## Nb₅Si₃ (Fmmm), tantalum dopant on a niobium site (11-fold site), 1 in every 20 substituted
optB88-vdW results
density of states within about 0.4 eV of the Fermi level: 0.426 states/eV per atom

## Cu₇Pt₄Rh (P3̄m1), silver dopant on a platinum site (site 1 of 2), 25% Ag-doped
LDA results
density of states within about 0.4 eV of the Fermi level: 0.524 states/eV per atom

## Nb, chromium on a lattice site, 1 in every 32 substituted
HSE06 results
density of states within about 0.4 eV of the Fermi level: 1.096 states/eV per atom

## Mn₃TeO₈ (P2)
r²SCAN+rVV10 results
density of states within about 0.4 eV of the Fermi level: 0.197 states/eV per atom
spin polarisation near the Fermi level: 99.33 %
largest spin moment on one atom: 3.422 μB

## Al₆Ir₅ (C2/m)
PBEsol results
density of states within about 0.4 eV of the Fermi level: 0.257 states/eV per atom

## Al₂Pt₄ScY (P6̄m2), neutral antisite aluminum on the yttrium sublattice, cell size N_atoms = 32
HSE03 results
density of states within about 0.4 eV of the Fermi level: 0.396 states/eV per atom

## Pt₂WMg (P4/mmm), neutral missing magnesium atom, cell size N_atoms = 32
MS0 results
density of states within about 0.4 eV of the Fermi level: 0.463 states/eV per atom

## Ti3FeCo2 (P4/mmm)
r²SCAN+rVV10 results
remark: doubtful
density of states within about 0.4 eV of the Fermi level: 0.548 states/eV per atom
spin polarisation near the Fermi level: 51.39 %
largest spin moment on one atom: 1.463 μB

## Cu₁₂Ca (C2/m), neutral missing copper atom (site 2 of 3), cell size N_atoms = 26
HSEsol results
density of states within about 0.4 eV of the Fermi level: 0.233 states/eV per atom

## Sc₃ZrN₄ (Pm3̄m)
revTPSS results
density of states within about 0.4 eV of the Fermi level: 0.147 states/eV per atom

## Ga₂InTi₅ (I4/mcm)
AM05 results
density of states within about 0.4 eV of the Fermi level: 1.309 states/eV per atom

## CrAu12Ag3 (P4/mmm)
PBEsol results
density of states within about 0.4 eV of the Fermi level: 0.371 states/eV per atom
spin polarisation near the Fermi level: 10.07 %
largest spin moment on one atom: 3.685 μB

## pyrite IrO₂, selenium dopant on an oxygen site, 1 in every 16 substituted
vdW-DF-cx results
density of states within about 0.4 eV of the Fermi level: 0.574 states/eV per atom

## Bi₅Au₃Sb (P31m), neutral boron at an interstitial site, cell size N_atoms = 27
HISS results
density of states within about 0.4 eV of the Fermi level: 0.387 states/eV per atom

## NiRhP (P4/nmm)
mTASK results
density of states within about 0.4 eV of the Fermi level: 0.157 states/eV per atom

## W₃Nb₄C₃N₄ (P3m1), arsenic dopant on a nitrogen site (site 4 of 4), 25% As-doped
MS2 results
density of states within about 0.4 eV of the Fermi level: 0.274 states/eV per atom